At the DSH level, orthorhombic tungsten trioxide (Pbcn, #60) (under uniaxial strain of -1% in the [100] direction) shows a computed E_g^dir of 3.500 eV. As measured, unstrained WO3 (P21/c) has a smallest direct gap of 3.5 eV (direct optical gap, photoelectrochemical).
According to PET-MAD-S 1.6 (machine-learned potential), PbIn4S3 (I4/mmm, #139) has a lowest optical phonon frequency at Γ (imaginary shown as negative) of -65.32 cm-1.
At the PBEsol+D3(BJ) level, RbLi2As (R-3m) (remark: without LO-TO splitting) shows an ω_max(Γ) of 451 cm-1.
At the rVV10 level, Pt3TeS2Se3 (P3m1, #156) shows a bulk modulus K of 51 GPa.
At the DFT-HSE06 level, Hf2PbSrO6 (Imm2, #44) (ε = +2% along [001], all other strain components zero) shows a computed E_g^dir of 4.862 eV.
According to optB88-vdW, CsSrInCl6 (P312) (remark: without LO-TO splitting) has an ω_max(Γ) of 250 cm-1.
According to DFT-PBEsol, RhLiRb2Br6 (P-3m1, #164) (ε = +3% along [11-20], all other strain components zero) has a lowest optical phonon frequency at Γ (imaginary shown as negative) of 17.49 cm-1, a ⟨ε_∞⟩ of 3.661 and a mean long-wavelength refractive index of 1.913.
At the DFT-r2SCAN level, rock-salt CaO (Fm-3m) (-3% uniaxial strain along [110]) shows a computed E_g^dir of 4.459 eV. When unstrained CaO (NaCl structure, Fm-3m) is measured, the smallest direct gap is 6.88 eV (2 K, at X).
According to DD-r2SCANH, SrGeSeO6 (P312, #149) (in the SrGeTeO6 lattice) has a computed band gap E_g of 5.46 eV.
At the DFT-HSE06 level, GaRu2Ge (Fm-3m, #225) shows a lowest optical phonon frequency at Γ (imaginary shown as negative) of 190.7 cm-1.
At the DFT-PBEsol level, InPd2Pt (P4/mmm, #123) shows a heat of formation of -0.42 eV per atom.
According to DFT-r2SCAN, SnRhIrTi (I-4m2, #119) has a heat of formation of -0.73 eV per atom.
At the Stillinger-Weber (force field) level, zinc-blende mercury selenide (F-43m, #216) (under uniaxial strain of -1.5% in the [111] direction) shows a lowest optical phonon frequency at Γ (imaginary shown as negative) of 216.5 cm-1.
At the GAM level, ZnHg3Cd2S6 (Cm, #8) shows an electron band mass of 0.08 m0.
At the HSEsol level, LiYOS (P4/nmm) shows a computed E_g^dir of 3.962 eV.
At the DFT-r2SCAN level, Ba2AsI (R3m, #160) shows a heat of formation of -1.79 eV per atom.
At the SG4 level, AuAgMgGeS4 (I-4, #82) (remark: doubtful) shows a ⟨ε_∞⟩ of 7.811 and a mean long-wavelength refractive index of 2.795.
At the DFT-PBEsol level, Sc3MnPb2 (P-3m1) shows a net spin moment of 0.36 μB/atom.
According to PET-MAD-S 1.6 (machine-learned potential), Li2CsAsBr6 (R-3, #148) has a lowest optical phonon frequency at Γ (imaginary shown as negative) of 32.98 cm-1.
According to MS-PBEl, Ga2CdZr (P4/mmm, #123) has an average volume per atom of 18.3 Å3/atom.
According to DFT-PBEsol, GaIn3S4 (Pm, #6) has an electron band mass of 0.26 m0.
At the rMS-RPBEl level, KCsSeS (P3m1, #156) shows a heat of formation of -0.96 eV per atom.
According to optB88-vdW, nickel monoboride (Pnma, #62) has a DOS near E_F (about ±0.2 eV) of 0.400 states/eV per atom.
According to DFT-HSE06, Cd3K6O (C2/m, #12) has a heat of formation of -0.28 eV per atom.
According to LAK, SrHOBr (P63mc, #186) has a computed band gap E_g of 5.13 eV.
At the DFT-r2SCAN level, zirconium silicate (Pnc2, #30) (in the TiSiO4 lattice) shows a computed band gap E_g of 4.76 eV. Measurements on unstrained ZrSiO4 (phase not stated) find a band gap of 6.5 eV (approximate).
According to DFT-PBEsol, Zn3PbTe4 (R3m, #160) has a computed E_g^dir of 1.232 eV.
At the SCAN+rVV10 level, B20 NiSi (P213) (-1% biaxial strain in the (001) plane) shows a DOS near E_F (about ±0.2 eV) of 0.303 states/eV per atom, a strain energy of 1.806 meV/atom and a direction-averaged in-plane stress σ_ip (positive for tension) of -2.352 GPa.
At the mBEEF level, Nb3Mo3Al2 (R32) (on the lattice of W3Mo3Al2) shows a computed band gap E_g of 0.00 eV.
At the HSEsol level, ThK2Br6 (P-31m, #162) (ε = +2% along [11-20], all other strain components zero) shows a computed band gap E_g of 5.52 eV.
At the r2SCAN+rVV10 level, MgCd4S2Se3 (R3m) (-4.5% uniaxial strain along [0001]) shows an average volume per atom of 26.1 Å3/atom.
According to rVV10, MoTeS4 (P2/m) (+3% biaxial strain in the (100) plane, other dimensions held) (remark: doubtful: it relaxed to a cell whose proportions differ from the given one's by over 8%) has a DOS near E_F (about ±0.2 eV) of 0.561 states/eV per atom, a near-E_F spin polarization of -5.36 %, a maximum atom-resolved spin moment of 0.428 μB, a strain energy of 17.37 meV/atom and a direction-averaged in-plane stress σ_ip (positive for tension) of 3.820 GPa.